Calculated properties

the 4H-SiC(000-1)/ScPt3 interface was studied in r2SCAN with HSE06 band edges (remark: this method failed its lab check), where its electron injection barrier equals 1.08 eV and its hole injection barrier equals 2.06 eV.

the InP(110)/Sr interface was studied in r2SCAN with HSE06 band edges (remark: this method failed a lab check: a barrier's change between two contacts on one III–V crystal; this method failed a lab check: a barrier's change between two nitrides or other such compounds on Si or Ge), where its electron injection barrier equals 0.15 eV and its hole injection barrier equals 1.19 eV.

Within r2SCAN+rVV10 with HSE06 band edges, Cu2CdSiTe4(110) with a CaTi2O4(001) overlayer (remark: this method failed a lab check: a barrier's change between two metals on one substrate) is found to have an electron injection barrier of 0.04 eV and a hole injection barrier of 1.10 eV.

Within r2SCAN with HSE06 band edges, NiSi2 on Si(111), with segregated Be (remark: this method failed its lab check) is found to have an electron injection barrier of 0.73 eV and a hole injection barrier of 0.39 eV.